Calculated properties

Mg2PN3 [#36], +1% biaxial strain in the (100) plane
functional: HSE06+BSE
Eb (lowest direct exciton): 0.612 eV
n at 589 nm including e–h interaction: 2.164